Al(C₂H₅)₃ on Al-terminated θ-CuAl₂(001) with 8.2 preadsorbed Cl atoms per nm² (in-plane cell area 1.46 nm²) was studied in RPBE//rev-vdW-DF2 (remark: the same calculation in rev-vdW-DF2 missed its lab check on clean surfaces; the surface itself rearranges), where its energy of adsorption (negative = exothermic) equals 0.33 eV.
RuO₂ on I/Ru(0001) at an I precoverage of 5.9 atoms/nm² (in-plane cell area 1.02 nm²) was studied in optB88-vdW//rev-vdW-DF2 (remark: the same calculation in rev-vdW-DF2 missed its lab check on clean surfaces), where its energy of adsorption (negative = exothermic) equals -3.98 eV and its coverage-induced change in adsorption energy from the clean surface (positive if weaker) equals 0.98 eV.
C₂H₄/α-quartz SiO₂(0001), geminal silanol density 9.7 nm⁻² (molecularly adsorbed at 0.70 per nm²) was studied in HSE06-D3//r2SCAN+rVV10 (remark: the same calculation in r2SCAN+rVV10 missed its lab check), where its adsorption energy, defined as E(adsorbate/surface) − E(surface) − E(free adsorbate) equals -0.23 eV.
dicobalt hexacarbonyl tert-butylacetylene adsorbed on β-Si3N4(0001) with 6.0 NH2 and 6.0 NH per nm² (molecularly adsorbed at 0.67 per nm²) was studied in r2SCAN+rVV10 (remark: not checked against measurements), where its adsorption energy, defined as E(adsorbate/surface) − E(surface) − E(free adsorbate) equals -0.89 eV.
HfCl4 adsorbed on Ge(100)-(2×1), with one Cl on each dimer atom (coverage 0.78 per nm², intact) was studied in RPA@PBEsol//r2SCAN+rVV10 (remark: not checked against measurements), where its adsorption energy, defined as E(adsorbate/surface) − E(surface) − E(free adsorbate) equals -0.32 eV.
Hf(NEtMe)4 adsorbed on Si(111), with one H on each top Si atom (molecularly adsorbed at 0.65 per nm²) was studied in r2SCAN+rVV10 (remark: not checked against measurements), where its adsorption energy, defined as E(adsorbate/surface) − E(surface) − E(free adsorbate) equals -0.62 eV.
H₂O₂ on fluorinated m-HfO₂(001) (7.6 bridging F/nm²) (molecularly adsorbed at 0.95 per nm²) was studied in r2SCAN+rVV10 (remark: not checked against measurements; one of several forms of this termination; the surface is metastable, as it has a lower form), where its adsorption energy, defined as E(adsorbate/surface) − E(surface) − E(free adsorbate) equals -1.55 eV.
Within rev-vdW-DF2//r2SCAN+rVV10, BuSH adsorbed on 4H-SiC(0001), with one OH on each top Si atom (molecularly adsorbed at 1.02 per nm²) (remark: not checked against measurements; an idealized termination) is found to have an adsorption energy, defined as E(adsorbate/surface) − E(surface) − E(free adsorbate) of -0.46 eV.
atomic F adsorbed on Mo(110) precovered with 14.3 Si per nm² (1.12 nm² cell) was studied in r2SCAN+rVV10//rev-vdW-DF2 (remark: the same calculation in rev-vdW-DF2 missed its lab check on clean surfaces), where its energy of adsorption (negative = exothermic) equals -5.13 eV and its coverage-induced change in adsorption energy from the clean surface (positive if weaker) equals 0.01 eV.
Cl₂ precursor or reactant on an unpassivated β-Ga₂O₃(010) surface (molecularly adsorbed at 0.73 per nm²) was studied in ωB97M-V//r2SCAN+rVV10 (remark: not checked against measurements; the surface is metastable, as it has a lower form; at best metastable, as a reacted form is lower in r2SCAN+rVV10), where its adsorption energy, defined as E(adsorbate/surface) − E(surface) − E(free adsorbate) equals -0.56 eV.
Within rev-vdW-DF2, AlI adsorbed on the Al/Ni termination of NiAl(110) (remark: this method missed its lab check) is found to have an energy of adsorption (negative = exothermic) of -2.42 eV and a reaction energy of formation from solid aluminum, gaseous HI and gaseous H₂ of -1.93 eV.
InEt3 adsorbed on hydroxylated wurtzite ZnO(10-10), with 3.0 terminal OH, 3.0 bridging OH and 3.0 H2O per nm² (coverage 0.75 per nm², intact) was studied in r2SCAN+rVV10 (remark: not checked against measurements), where its adsorption energy, defined as E(adsorbate/surface) − E(surface) − E(free adsorbate) equals -1.29 eV.
Within RPBE-D3//r2SCAN+rVV10, the MoOCl₄ adsorption complex on Si₀.₅Ge₀.₅(100)-(2x1) at an hydrogen coverage of one atom per dimer atom (molecularly adsorbed at 0.82 per nm²) (remark: not checked against measurements; the gap nearly closes, so it's sensitive to the cell and method; one random arrangement of the alloy) is found to have an adsorption energy, defined as E(adsorbate/surface) − E(surface) − E(free adsorbate) of -0.93 eV.
GeH₄ on an amorphous InGaZnO₄ film surface with [OH] = 6.9 nm⁻² (molecularly adsorbed at 0.86 per nm²) was studied in RPBE-D3//r2SCAN+rVV10 (remark: not checked against measurements; one small patch, and a learned potential made the glass; the surface is metastable, as it has a lower form), where its adsorption energy, defined as E(adsorbate/surface) − E(surface) − E(free adsorbate) equals -0.35 eV.
Si₂H₆ adsorbed on TiN(111) terminated by a complete O layer on the sites of the next N layer (molecularly adsorbed at 1.08 per nm²) was studied in r2SCAN+rVV10 (remark: not checked against measurements; an idealized termination; at best metastable, as a reacted form is lower in r2SCAN+rVV10), where its adsorption energy, defined as E(adsorbate/surface) − E(surface) − E(free adsorbate) equals -0.31 eV.
TaCl₅ precursor or reactant on an unpassivated α-Al₂O₃(0001) surface (molecularly adsorbed at 0.73 per nm²) was studied in rev-vdW-DF2//r2SCAN+rVV10 (remark: not checked against measurements), where its adsorption energy, defined as E(adsorbate/surface) − E(surface) − E(free adsorbate) equals -2.69 eV.
cyclo[C(CH2CH3)(SiH3)CHCHCHCH] adsorbed on Ni/Si-terminated NiSi(010) (axes b < a < c) was studied in r2SCAN+rVV10//rev-vdW-DF2 (remark: the same calculation in rev-vdW-DF2 missed its lab check), where its energy of adsorption (negative = exothermic) equals -3.23 eV and its formation energy referenced to gas-phase CH₄, SiH₄ and H₂ equals 4.94 eV.